First-principles data

At the EAM (force field) level, NiPt₄Fe₄ (space group I4/mmm) shows a volume of 12.5 Å³ per atom.